DFT results

Task: estimate the r2SCAN result for Hf4MgN5 (I4/m).
Answer: permittivity at 633 nm (ε1) -11 and permittivity at 633 nm (ε2) 5.7

Task: estimate the r2SCAN+rVV10 result for C6H3I3 (P212121).
Answer: calculated least direct gap 3.18 eV and calculated band gap with spin-orbit coupling 3.02 eV

Q: What does r2SCAN give for AuPd3Ca3 (Cmcm)?
A: The volume is 22.2 Å³ per atom.

Task: estimate the r2SCAN result for NiZrAs (Pnma).
Answer: mean interband ε2 from 800 to 2500 nm 27